Q: What does RPBE give for an individual Cu adatom on Cu(111) with a 25% monolayer coverage of I (remark: not checked against measurements; the added element's arrangement is assumed)?
A: The minimum activation energy for surface diffusion by hopping is 0.124 eV.

Task: estimate the r2SCAN+rVV10 result for Mo/Ru(0001) (single adatom, 1.5% biaxial compression) (remark: not checked against measurements).
Answer: minimum activation energy for surface diffusion by hopping 0.590 eV

Task: estimate the GGA-PBEsol result for Mo/Ta(110) (single adatom, 1.5% biaxial compression) (remark: not checked against measurements).
Answer: minimum activation energy for surface diffusion by hopping 0.576 eV

Task: estimate the r2SCAN+rVV10 result for a Pd monomer on Ag(111) (remark: this method missed its lab check on barriers).
Answer: minimum activation energy for surface diffusion by hopping 0.054 eV